When HfPt2S6 (space group R-3) is calculated with r²SCAN+D3(BJ), the lowest zone-centre optic mode frequency (negative when imaginary) is -37.91 cm-1.

When La2NiCu (space group Amm2) (lattice fixed to that of La2PdCu) is calculated with MACE-MPA-0 (machine-learned potential), the lowest zone-centre optic mode frequency (negative when imaginary) is 59.88 cm-1.